Formula & Symmetry & Functional & Result \\
\hline
MgSnF6 & Fm-3m & r2SCAN & energy above hull 12 meV/atom; cohesive energy 4.44 eV/atom; density 3.49 g/cm³; formation energy with spin-orbit coupling -3.156 eV/atom \\
BiCdS2Cl & Pnma & r2SCAN & electron mass (along b) 0.21 m_e; electron mass (along a) 0.52 m_e; electron mass (along c) 3.3 m_e \\